| Compound | Space group | Case | Method | Electron work function [eV] |
|---|---|---|---|---|
| (110)-oriented tetragonal Pt8Ir surface | I4/mmm, tetragonal | 5.9 Å thick layer | HSE06 hybrid DFT | 5.75 |